Computed values

formula; space group; system; functional; remark; result
low-density a-InGaZnO₄ (ρ = 5.53 g/cm³); -; "O atom (bonded to 2 Ga and 1 Zn; 3.42 Å from the defect) at interstitial H (charge -1; as a hydroxyl; nearest metals Ga at 2.3 Å, Zn at 2.6 Å, In at 2.8 Å, In at 2.8 Å and Zn at 2.9 Å)"; LAK on r2SCAN geometries; "such values missed their lab check; a learned potential made the glass; it may ionize in a larger cell; metals trap two of the electrons, and in HSE06 such forms are almost never as stable as charge +1; includes a lasting rearrangement of the glass; the sign means little, as η is near 1"; NQCC C_Q for ¹⁷O 2.49 MHz
YAu; Cmcm; r2SCAN structure, axes a < c < b; GGA-PBEsol; -; average carrier speed at the Fermi level 4.53 ×10⁵ m/s
diamond cubic Si; Fd-3m; interstitial Ge, net spin 0 μB at charge +2 and 1 μB at charge +1; HSE; "one charge is never the lowest (negative U); such values missed their lab check"; "Franck–Condon energy E_FC in final charge state +2, from the ground-state geometry of initial charge state +1 0.23 eV; Huang–Rhys factor in charge state +2, starting from the geometry of charge state +1 17; effective phonon energy ħΩ in charge state +2, along the +2/+1 configuration coordinate 14 meV; effective phonon energy ħΩ in charge state +1, along the +2/+1 configuration coordinate 11 meV; 0 K emission peak width (FWHM) for capture of a VBM hole by the +1 charge state 0.15 eV"
α-cristobalite SiO₂(101) slab bearing 4.9 single silanols (≡Si-OH) per square nanometer of surface; -; band of the symmetric N-H stretch of NH2 bonded to Hf and N (one mode per cell) at the reacting site after the step O-HfCl3* + N2H4 → O-HfCl2(NHNH2)* + HCl (earlier: HfCl4 binds at O-H and loses Cl as HCl), 1.6 nm² cell; GGA-PBEsol; "not checked against measurements; the product may have lower forms; rough, from few k-points"; in-plane IR intensity per cell (x + y) 7.6 km/mol
amorphous HfO₂ with 6.7 OH/nm²; -; "reaction HfCl4 → HfCl3* + Cl* at a full inhibitor layer of 2,2,6,6-tetramethyl-3,5-heptanedione (enol) (bound by Hthd + OH* → C11H19O2* + H2O; 1.7 per nm²), less one molecule per cell,, 1.19 nm² cell"; rev-vdW-DF2//r2SCAN+rVV10; "not checked against measurements; one patch of a glass that a learned potential made"; "E_TS − E(separated reactants) -1.88 eV; transition-state energy relative to the adsorbed state 0.29 eV; ΔE‡ shift of the TS level by the inhibitor (inhibited − uninhibited, best site on each) -0.12 eV; reaction energy before product desorption, relative to the separated reactants -2.41 eV"
ordered PbZr₀.₅Ti₀.₅O₃; R3m; Zr-site Y (Y_Zr); DD-RSH-CAM; this charge state isn't settled; "nearest-neighbour Y–O distance, charge state +3 2.16 Å; off-center displacement of Y (charge state +3) 0.19 Å; nearest-neighbour Y–O distance, charge state -1 2.13 Å; off-center displacement of Y (charge state -1) 0.15 Å"
aqueous species Cu(NH₃)₆²⁺; -; octahedral, doublet; ωB97M-V/SMD//B3LYP-D4 with no outer waters; -; "partial charge on Cu from IAO population analysis 1.36 e; IAO group charge q(NH₃), mean per ammine ligand 0.11 e; IAO partial charge of the most positively charged hydrogen atom 0.333 e; unpaired spin population on the Cu atom 0.72"
Ti; P6₃/mmc; randomly distributed C interstitials, 6.2 per 100 lattice sites; GGA-PBEsol; -; "RMS atomic displacement from lattice sites 0.05 Å; largest principal strain against the perfect crystal at equal volume (in any cell, uncertain by up to 2 points) 0.4 %; average CN (interstitial–Ti) 6"
Si₀.₅Ge₀.₅(100)-(2×1), with one H on each dimer atom; -; etch step (*Ge)2(*SiH)GeH + CF3(g) → (*Ge)2(*SiH)Ge• + CHF3(g) (CF3• taking H), 1.22 nm² cell; rev-vdW-DF2//r2SCAN+rVV10; "not checked against measurements; one random arrangement of the alloy"; "E_ads before reaction (negative = bound) -0.14 eV; ΔE_r from isolated reactants to desorbed products -1.59 eV; ΔE from separated reactants to adsorbed products, prior to desorption -1.73 eV; desorption energy of the product molecule 0.15 eV"
Al₀.₆₇Sc₀.₃₃N:P (wurtzite, 4.17% of anion sites substituted); -; stress-free, one quasi-random Al32Sc16P2N46 cell; r2SCAN+rVV10; not checked against measurements; "cell parameter a 3.287 Å; unit-cell dimension along the c axis 5.056 Å"
the gas-phase reaction SiMe3Cl + H2O → SiMe3(OH) + HCl; -; -; PBE0-D3(BJ); -; "reaction enthalpy change, ΔH_rxn (298 K) 16.9 kJ mol⁻¹; entropy of reaction at 298 K and 1 bar 6 J/(mol K)"
H2O2 adsorbed on bare anatase TiO2(101); -; coverage 0.86 per nm², intact; rev-vdW-DF2//r2SCAN+rVV10; -; ΔE_ads (negative means binding) -0.95 eV
gaseous Mg(SiH3); -; name: (silyl)magnesium; ωB97M-V//ωB97X-D3(BJ); not checked against measurements; electron affinity E(optimized neutral) − E(optimized anion) 1.29 eV
B at the hcp Ru Σ7(0001) twist boundary; -; interstitial, 2.26 solute atoms per nm²; LAK + Landauer transport; "the same calculation in r2SCAN missed its lab check on pure metals' clean boundaries; the solute changed the boundary's structure; may not be converged"; "ΔRA relative to the clean boundary -0.041 fΩ m²; RA 0.592 fΩ m²; average reflection probability R 50.1 %; conductance per area from the Landauer formula 0.8460 ×10¹⁵ S/m²"
isolated system of one neutral titanium atom and one neutral zinc atom; -; lowest electronic state found, relative to the separate atoms; scalar-relativistic LDA; not checked against measurements; "V(r = 0.5 Å) 1143.7 eV; V(r = 0.6 Å) 599.9 eV; V(r = 0.7 Å) 341.8 eV; V(r = 0.8 Å) 208.0 eV; V(r = 0.9 Å) 130.9 eV; V(r = 1 Å) 83.10 eV"
initially bare Ge(100), with buckled dimers (p(2×2)), after adsorbing 6.3 O per nm²; -; removal of one surface atom as Ge(g), 1.28 nm² cell; r2SCAN+rVV10; "not checked against measurements; a rebuilt layer, which a real surface needn't reach; an upper bound"; removal energy of the most easily removed site found, with surface species providing any ligands 5.01 eV
transfer of one H atom from adsorbed cyclo[C(CH₂CH₃)CH₂CH₂CH₂CH] to the surface, giving cyclo[C(CH₂CH₃)CH₂CH₂CHCH]*, on the silicon-terminated (111) facet of NiSi₂; -; -; rev-vdW-DF2; this method missed its lab check; "energy barrier for the surface reaction from the adsorbed initial state 0.98 eV; transition-state level on the energy profile, with the gas-phase reactant as zero -0.15 eV"
amorphous Al2O3 with 7.2 OH per nm²; -; "C atom (bonded to 3 H and C; 0.6 Å above the adsorbate-free surface's top heavy atom) of intact adsorbed acetylacetone (enol), coverage 0.90 per nm²"; r2SCAN ΔSCF on r2SCAN+rVV10 geometries; "not checked against measurements; one small patch, and a learned potential made the glass; the surface is metastable, as it has a lower form"; "carbon 1s core-electron binding energy shift (ΔCEBE) relative to the C site bonded to 3 H and one C in gaseous H(acac), 1.49 Å from its non-hydrogen neighbor -0.83 eV; initial-state part of the C 1s shift (relative to C bonded to 3 H and C in gaseous Hacac, 1.49 Å from its heavy neighbour) 0.17 eV; final-state (screening) part of the C 1s shift (relative to C bonded to 3 H and C in gaseous Hacac, 1.49 Å from its heavy neighbour) -1.00 eV"
(101̄0) face of AlN whose topmost Al atoms each carry one NH₂ and whose topmost N atoms each carry one H; -; band of the N-H stretch of hydrogen-bonded NH bonded to three Al (one mode per cell) at the reacting site after the step N-H* + MoO2Cl2 → N-MoO2Cl* + HCl, 0.9 nm² cell; rev-vdW-DF2; the product may have lower forms; average length of the bonds undergoing the stretching vibration 1.044 Å
gaseous isobutane; -; "C atom (bonded to 3 H and C; one of 3 alike), isolated molecule"; HSE06 ΔSCF on r2SCAN+rVV10 geometries; -; "binding energy E_b of the carbon 1s level with respect to the vacuum level on a scale anchored to one measured peak 290.40 eV; XPS chemical shift of C 1s vs. C bonded to 4 H in CH₄(g) -0.44 eV"
dissociative ionization of gaseous ICN into CI + N⁺ + 2 e⁻ by electron impact; -; parent molecule: cyanogen iodide; CCSD(T)//ωB97X-D3(BJ); -; 0 K thermochemical limit for the reaction 22.66 eV
F-43m GaAs host with silicon incorporated at 3.12% of the arsenic lattice positions (6.9×10²⁰ cm⁻³); -; periodic array of neutral dopants, at the undoped r2SCAN lattice, no spin-orbit coupling; LAK on r2SCAN geometries; not checked against measurements; dopant scattering strength for holes 0.27 eV from the band edge at scattering vector 0.55 Å⁻¹, as rms matrix element times cell volume 61 eV Å³
Ir(111), with a quarter layer of O in fcc hollows (2×2); -; C atom (bonded to O and Mo, and to O of the surface) of intact adsorbed Mo(CO)6, coverage 0.98 per nm²; PBEsol ΔSCF on r2SCAN+rVV10 geometries; "its lab check passed, but had no case like this; partly dissociated, with a bond stretched by over 18%; at best metastable, as a reacted form is lower; a bond of the surface opens"; binding energy E_b of the carbon 1s level with respect to the Fermi energy after calibration to one experimental line 286.83 eV
the gas-phase dissociative ionization e⁻ + c-C4F8O → C4F7O⁺ (SMILES F[C]1OC(F)(F)C(F)(F)C1(F)F) + F + 2 e⁻; -; parent molecule: octafluorotetrahydrofuran; B2GP-PLYP-D3(BJ)//ωB97X-D3(BJ); this method's mean absolute error is over its lab check's limit; 0 K thermochemical limit for the reaction 13.36 eV
reaction CH₃C(a) → CH₂C(a) + H(a) on PtSi(011), Si termination, b < a < c axis convention; -; -; harmonic transition-state theory on optB88-vdW//rev-vdW-DF2; "the same calculation in rev-vdW-DF2 missed its lab check on barriers; the surface itself rearranges"; "log10(k_f/s⁻¹) at 200 °C 3.6; log10(k_f/s⁻¹) at 300 °C 5.2; log10(k_f/s⁻¹) at 400 °C 6.3; log10 of the reverse rate coefficient in s⁻¹ per surface site at 300 °C, for unit coverages of the reacting species 3.6"
H₃O⁺-promoted acid hydrolysis of the Si–N bond at the SiF₂-NH unit of the silicon nitride model ring SiF₂NH(SiH₂NH)₂ in water; -; 3 further explicit waters, etchant at 1 mol/L, associative path; LC-ωPBE-D3(BJ)/SMD//B3LYP-D4; "this method missed its lab check; in ωB97M-V/SMD it lies below a neighboring minimum, so is no barrier from that side"; "ΔG‡(TS2, H transfer) measured from the separated reactants at 25 °C 44.8 kJ mol⁻¹; ΔG(TS4) vs. separated reactants (H transfer, 25 °C) 18.6 kJ mol⁻¹; Gibbs energy of the sixth transition state relative to the separated reactants (2 H transfers, 25 °C) -7.1 kJ/mol"
bixbyite In₂O₃; Ia3̄; O-site N neighboring an interstitial F atom (N_O–Fᵢ), charge -1, spin 1/2, about C1 symmetry, nucleus: In with 5 O at 2.11 to 2.24 Å and 1 N at 2.19 Å, 2.19 Å from the atom with the most spin; PBEsol on HSE06 geometries; a lower, rearranged state exists; "e²Qq/h of ¹¹⁵In 200 MHz; integrated spin magnetization in the atom's Voronoi volume -0.003 electrons"
Mg and Ta co-doped wurtzite AlN (16.7% and 8.33% of cation sites, respectively); -; (0001) film at 0% biaxial strain, one quasi-random Al36Mg8Ta4N48 cell; r2SCAN+rVV10; not checked against measurements; piezoelectrically stiffened longitudinal sound velocity along the c axis 8.92 km/s
rock salt ZnO with Cd on 25% of the cation sites; -; stress-free, one quasi-random Zn36Cd12O48 cell; r²SCAN; not checked against measurements; cell parameter a 4.392 Å
reaction MoO2Br2(g) + 3 SiH4(g) → Mo(s) + SiBr2(g) + 2 SiO(g) + 6 H2(g); -; -; RPBE//rev-vdW-DF2; this method missed its lab check, putting depositions too far uphill; "reaction energy from total electronic energies 3.46 eV; Gibbs free energy of reaction at 200 °C and 1 bar partial pressure of each gas 0.19 eV; Gibbs free energy of reaction at 300 °C and 1 bar partial pressure of each gas -0.43 eV; Gibbs free energy of reaction at 400 °C and 1 bar partial pressure of each gas -1.07 eV"
cubic InP; F4̄3m; In-site Au (Au_In), charge -2, no free-carrier scattering, 1e20 defects/cm³, 300 K, relaxation-time approximation; HSE06 (partly with r2SCAN force constants) + T-matrix and Boltzmann transport; "the same calculation in r2SCAN missed its lab check on dopants that give free carriers; the defect's scattering is probably a little low"; "frequency below which phonons contribute 50% of κ_L 1.2 THz; MFP below which phonons contribute 50% of the lattice thermal conductivity 280 nm"
electron-impact cracking of SbO₂Br gas to SbOBr⁺ + O + 2e⁻; -; -; CCSD(T)//ωB97X-D3(BJ); not checked against measurements; 0 K thermochemical limit for the reaction 12.26 eV